Computed values

We ran MACE-MPA-0 (machine-learned potential) on Pd substituting for Y (site 1 of 2) in cubic Y2O3 in Ia-3 (1 in 16) (remark: doubtful) and found that its substitutional energy is 8.81 eV.
When the (101) surface of Fe2Co4CGe2 in I4/mmm (4.1 Å film) is calculated with r2SCAN, the calculated band-gap energy is 0.00 eV.
We ran N12 on the (100) surface plane of SrZn2GeSi in I4mm, no. 107 (4.3 Å film) and found that its DOS within ~0.2 eV of EF is 0.332 states/eV per atom.
When a neutral missing Ni atom (VNi) (next to 8 Al) in IrPt2Ni3Al6 in P4mm, no. 99 (48-atom cell) is calculated with r2SCAN, the average displacement of first-nearest-neighbor atoms away from the defect site is -0.070 angstrom and the maximum host-atom displacement is 0.269 angstrom.
When the (100) surface plane of YRh2Sn in I4/mmm, no. 139 (4.5 Å film) is calculated with r2SCAN, the work function Φ is 3.48 eV.
We ran r2SCAN on Ag2In2STeSe2 in C2, no. 5 and found that its average volume per atom is 28.5 A^3/atom.
When the (001) surface plane of Ta4NbGe3 in I4/mcm, no. 140 (11.4 Å film) is calculated with PBEsol, the specific surface energy is 2.07 J m-2.
We ran sX-LDA on the (11-20) surface plane of CsHSe in R3m, no. 160 (16.8 Å film) and found that its CBM depth below vacuum is 1.77 eV.
We ran r2SCAN on Ba2Ag6In in P-3m1, no. 164 and found that its formation energy from the elements is -0.21 eV per atom.
We ran r2SCAN on the (001) surface plane of Ti5Co6Cu in Immm, no. 71 (18.1 Å film) and found that its work function Φ is 4.50 eV.
We ran MGGAC on a neutral Nb-on-As antisite in Nb5SiAs2 in C2/c (32-atom cell) and found that its DOS within ~0.4 eV of EF is 0.525 states/eV per atom.
We ran PBEsol on Y2CuSe in R-3m, no. 166 and found that its DOS within ~0.4 eV of EF is 0.728 states/eV per atom.
We ran r2SCAN+D3(BJ)-ATM on the (001) surface of YGaF6 in Fm-3m (12.2 Å film) and found that its calculated band-gap energy is 6.04 eV.
We ran r2SCAN+rVV10 on the (110) surface plane of TaRuCoZn in F-43m, no. 216 (8.5 Å film) and found that its work function Φ is 4.75 eV.
We ran r2SCAN on Co substituting for Fe in Ta2VFe in P4/mmm (1 in 8) (remark: doubtful) and found that its unit-cell parameter a is 3.087 angstrom, its lattice parameter c is 6.307 angstrom, its average nearest-neighbor distance at the 8-coordinate dopant site is 2.670 angstrom and its relative change in volume per atom is 0.218 %.
When the (10-10) surface of UPtIn in P-62m (6.3 Å film) is calculated with PET-OMat-S (machine-learned potential), the specific surface energy is 1.22 J m-2.